r2SCAN gives Ga2Ir2Y (space group No. 139) a free-carrier plasma energy without interband screening of 5.56 eV, a minimum unscreened ħω_p over polarizations of 5.31 eV, a first (lowest) plasmon energy of 14.83 eV, a plasmonic FOM (−Re ε/Im ε) at 633 nm of 0.09, an opaque-surface solar absorptance α_sol of 38 % and a visible transmittance T_vis at a film thickness of 10 nm of 23 %.

r2SCAN predicts that Nb5PtRh4 (space group No. 123) has a free-carrier plasma energy without interband screening of 6.70 eV, a minimum unscreened ħω_p over polarizations of 6.06 eV, a first (lowest) plasmon energy of 10.27 eV, a plasmonic FOM (−Re ε/Im ε) at 633 nm of 0.07, an opaque-surface solar absorptance α_sol of 33 % and a visible transmittance T_vis at a film thickness of 10 nm of 13 %.

r2SCAN gives CaGa3In (space group No. 31) a free-carrier plasma energy without interband screening of 3.74 eV, a minimum unscreened ħω_p over polarizations of 3.25 eV, a first (lowest) plasmon energy of 12.74 eV, a plasmonic FOM (−Re ε/Im ε) at 633 nm of 0.21, an opaque-surface solar absorptance α_sol of 34 % and a visible transmittance T_vis at a film thickness of 10 nm of 12 %.

r2SCAN gives ScTi2W (space group No. 123) a free-carrier plasma energy without interband screening of 3.85 eV, a minimum unscreened ħω_p over polarizations of 3.29 eV, a first (lowest) plasmon energy of 13.48 eV, an opaque-surface solar absorptance α_sol of 45 %, a visible transmittance T_vis at a film thickness of 10 nm of 22 % and a spectral width of the hyperbolic regime of 0.00 eV.

r2SCAN predicts that ScAgInSn (space group Pmmm) has a free-carrier plasma energy without interband screening of 5.39 eV, a minimum unscreened ħω_p over polarizations of 4.95 eV, a first (lowest) plasmon energy of 12.85 eV, a plasmonic FOM (−Re ε/Im ε) at 633 nm of 0.40, an opaque-surface solar absorptance α_sol of 37 % and a visible transmittance T_vis at a film thickness of 10 nm of 21 %.

r2SCAN predicts that Cr2Se2Te (space group No. 71) has a free-carrier plasma energy without interband screening of 1.42 eV, a minimum unscreened ħω_p over polarizations of 1.07 eV, a first (lowest) plasmon energy of 18.42 eV, an opaque-surface solar absorptance α_sol of 59 %, a visible transmittance T_vis at a film thickness of 10 nm of 39 % and a spectral width of the hyperbolic regime of 0.00 eV.

r2SCAN+rVV10 gives La2PSb2Sc2 (space group No. 139) a free-carrier plasma energy without interband screening of 2.82 eV, a minimum unscreened ħω_p over polarizations of 2.40 eV, a first (lowest) plasmon energy of 13.94 eV, an opaque-surface solar absorptance α_sol of 58 %, a visible transmittance T_vis at a film thickness of 10 nm of 41 % and a spectral width of the hyperbolic regime of 0.00 eV.

r2SCAN predicts that Cu4PdZn15 (space group No. 123) has a free-carrier plasma energy without interband screening of 8.24 eV, a minimum unscreened ħω_p over polarizations of 7.78 eV, a first (lowest) plasmon energy of 12.41 eV, a plasmonic FOM (−Re ε/Im ε) at 633 nm of 0.98, an opaque-surface solar absorptance α_sol of 21 % and a visible transmittance T_vis at a film thickness of 10 nm of 20 %.